When the reaction Ru(PhEt)(Et-chd) → Ru(PhEt)* + Et-chd (Ru(PhEt)(Et-chd) = (1-ethyl-1,4-cyclohexadiene)(ethylbenzene)ruthenium) on a-InGaZnO4 with an OH site density of 6.9 sites/nm² (cell footprint 1.16 nm²) is calculated with rev-vdW-DF2//r2SCAN+rVV10 (remark: r2SCAN+rVV10 missed its lab check on barriers; a lower path may exist; one patch of a glass that a learned potential made; the saddle may be that of another motion; the slab has a lower form), the transition-state energy (relative to the separated reactants) is 0.54 eV.
When the reaction O-H* + Hf(NO3)4 → O-Hf(NO3)3* + HNO3 at a full inhibitor layer of bis(dimethylamino)dimethylsilane (bound by SiMe2(NMe2)2 + H* → SiC4H12N* + C2H7N; 1.7 per nm²) on a-HfO2 with an OH site density of 6.7 sites/nm² (cell footprint 1.19 nm²) is calculated with HSE06-D3(BJ)//r2SCAN+rVV10 (remark: not checked against measurements; one patch of a glass that a learned potential made), the reaction energy (from the separated reactants to the adsorbed products) is -1.00 eV and the reaction energy (from the separated reactants to the separated products) is -1.43 eV.
We ran transition-state theory on r2SCAN+rVV10 on hydridodimethylaluminium adsorbed on bare ruthenium(0001) (cell footprint 1.01 nm²) and found that its Arrhenius activation energy of molecular desorption (250 °C) is 2.94 eV, its log10 of the prefactor of molecular desorption in s⁻¹ (250 °C) is 18.8, its log10 of the rate constant of molecular desorption in s⁻¹ (150 °C) is -16.2, its log10 of the rate constant of molecular desorption in s⁻¹ (250 °C) is -9.5, its log10 of the rate constant of molecular desorption in s⁻¹ (350 °C) is -5.0 and its log10 of the rate constant of molecular desorption in s⁻¹ (450 °C) is -1.7.
When the reaction HfCp(NMe2)3 → C11H22HfN3* + H* (by C-H scission; HfCp(NMe2)3 = (cyclopentadienyl)tris(dimethylamido)hafnium) at a full inhibitor layer of thiophene (bound by thiophene → C4H3S* + ½ H2; 4.7 per nm²) on bare copper(111) (10 Pa gas pressure, 1.48 nm² cell) is calculated with transition-state theory on rev-vdW-DF2//r2SCAN+rVV10 (remark: not checked against measurements; with estimated vibrations), the Arrhenius activation energy of the reaction from the adsorbed state (250 °C) is 1.91 eV, the log10 of the rate constant of the reaction from the adsorbed state in s⁻¹ (250 °C) is -5.6 and the log10 of the reaction probability per collision (250 °C) is -20.5.
When the reaction Mo(C6H6)2 → C12H11Mo* + H* (by C-H scission) at a full inhibitor layer of butanethiol (bound by BuSH → C4H9S* + ½ H2; 6.1 per nm²) on bare tungsten(110) (10 Pa gas pressure, 1.48 nm² cell) is calculated with transition-state theory on r2SCAN+rVV10 (remark: not checked against measurements; a structure isn't fully relaxed; from a constrained structure, not a true saddle; the final products' energy is unknown; the inhibitors move aside, over an unknown barrier; with estimated vibrations), the log10 of the net rate per site in s⁻¹, ignoring competing reactions (150 °C) is -70.2, the log10 of the net rate per site in s⁻¹, ignoring competing reactions (250 °C) is -56.9 and the log10 of the net rate per site in s⁻¹, ignoring competing reactions (350 °C) is -47.8.
We ran optB88-vdW//r2SCAN+rVV10 on HfCl4 adsorbed on a full inhibitor layer of pinacolborane (bound by HBpin + H* → BC6H12O2* + H2; 1.7 per nm²), less one molecule per cell, on amorphous Si3N4 with 4.3 NH2 and 4.3 NH per nm² (1.16 nm² cell) (remark: not checked against measurements; one patch of a glass that a learned potential made; the slab has a lower form) and found that its molecular adsorption energy (negative if bound) is -2.04 eV.
When the reaction [C2H5S2]* + Ru(EtCp)2 → EtCp* + [C2H5S2]Ru(EtCp)* (Ru(EtCp)2 = bis(ethylcyclopentadienyl)ruthenium) at a full inhibitor layer of 1,2-ethanedithiol (bound by ethanedithiol → C2H5S2* + ½ H2; 3.4 per nm²), less one molecule per cell, on pristine (100) surface of TiN (10 Pa gas pressure, 1.78 nm² cell) is calculated with transition-state theory on r2SCAN+rVV10 (remark: not checked against measurements; an unconfirmed saddle; other bonds change too; the product can fall back, so it assumes a further step that takes 1 s; the reference layer relaxed to a lower form; with estimated vibrations), the log10 of the net rate per site in s⁻¹, ignoring competing reactions (150 °C) is -14.3, the log10 of the net rate per site in s⁻¹, ignoring competing reactions (250 °C) is -14.2 and the log10 of the net rate per site in s⁻¹, ignoring competing reactions (350 °C) is -14.1.
When H2 adsorbed on amorphous TiO2 with 4.1 OH per nm², carrying the product of O-H* + Ru(acac)3 → O-Ru(acac)2* + Hacac (cell footprint 1.46 nm²) is calculated with HSE06-D3(BJ)//r2SCAN+rVV10 (remark: not checked against measurements; one patch of a glass that a learned potential made; the precursor's own reaction is doubtful), the molecular adsorption energy (negative if bound) is -0.14 eV.